With LAK, we obtain for zinc-blende indium monophosphide(110) surface in F-43m, #216 (10.5 Å film) a theoretical band gap of 1.7 eV. Measurements on bulk InP (cubic (-43m), F-43m) find a band gap of 1.35 eV.